{"formula": "CdZn4S4Se", "sg": "I-4m2", "case": "(100) surface plane, 7.8 Å thick", "xc": "HSE06", "calculated direct gap Eg,dir [eV]": 3.023}
{"formula": "ZnCd5S5Se", "sg": "P2", "xc": "HSE06", "crystal density [g/cm3]": 4.796, "mean nearest-neighbour distance [Å]": 2.482, "unit-cell edge length a [Å]": 5.849, "b [Å]": 5.849, "c [Å]": 9.245, "∠(a, c) of the conventional cell [deg]": 108.4}
{"formula": "Ti2Pt2Cu2InAl", "sg": "P-4m2", "xc": "r2SCAN", "mean density of states in a window of roughly ±0.4 eV centred on EF [states/eV per atom]": 0.413}
{"formula": "Mg2IrCu3", "sg": "R-3m", "case": "neutral Cu vacancy, 24-atom cell", "xc": "PBEsol", "mean density of states in a window of roughly ±0.4 eV centred on EF [states/eV per atom]": 0.451}
{"formula": "cesium hydrosulfide (CsHS)", "sg": "I4/m", "xc": "r2SCAN", "mean atomic volume [Å³ per atom]": 26.3}
{"formula": "Cs2BaCd2Se4", "sg": "C2/m", "case": "(010) surface plane, 8.9 Å thick", "xc": "PBEsol", "calculated direct gap Eg,dir [eV]": 1.097}
{"formula": "Lu2ZrTiO7", "sg": "Imma", "xc": "optB88-vdW", "remark": "doubtful: it includes the strain energy of another functional's geometry", "energy relative to the composition-weighted average of Lu2Ti2O7 and Lu2Zr2O7 in their Fd-3m forms [meV atom⁻¹]": 1.874}
{"formula": "YCu4In", "sg": "F-43m", "case": "Ga_{In}, 1/4 substitution", "xc": "PBEsol", "calculated E_LUMO − E_HOMO [eV]": 0.000}